Simulation summary

α-cristobalite SiO₂(101) slab bearing 4.9 single silanols (≡Si-OH) per square nanometer of surface, band of the Si-O stretch of OH bonded to Si (2 modes per cell) at the reacting site after the step O-HfI3* + NH3 → O-HfI2(NH2)* + HI (earlier: HfI4 binds at O-H and loses I as HI), computational cell 1.6 nm² in area by r2SCAN+rVV10 (remark: not checked against measurements; the product may have lower forms) → IR intensity per cell with the field normal to the surface 49 km/mol